Computed values

Calculations on O on S's site next to O on S's site in 2H-MoS2 [P63/mmc] with HSE06 yield an E_b (> 0 is attractive) for O_{S}[0] + O_{S}[0] → (O_{S}–O_{S})[0] of 0.23 eV.